Simulation summary

According to hybrid DFT (HSE06), bismuth scandate (BiScO₃) [R3c] has a formation enthalpy of -2.39 eV/atom. At the DFT (r2SCAN) level, Pt₂AlO₂ [P3̄m1] shows a formation enthalpy of -1.57 eV/atom. According to r2SCAN+U+rVV10, Na₂WOF₆ [Cm] has a formation enthalpy of -2.85 eV/atom. According to DFT (r2SCAN), PtNbO₂ [P6̄m2] has a formation enthalpy of -1.79 eV/atom.